Calculated properties

low-density amorphous InGaZnO4 (5.24 g/cm³), Ga atom (bonded to 4 O at 1.80 to 1.88 Å), undefected host, quenched structure no. 8 by HSE06 on r²SCAN geometries (remark: such values missed their lab check; a learned potential made the glass; the sign means little, as η is near 1) → quadrupole coupling C_Q of ⁷¹Ga 17.3 MHz